{"formula": "4H-silicon carbide", "sg": "P6_3mc", "case": "nearest-neighbor Sc_{Si}–C_{i} pair, 4H structure, net charge 0, Cs-symmetric geometry", "xc": "HSE06 at r2SCAN's lattice", "length of the defect's C-C bond [Å]": 1.292}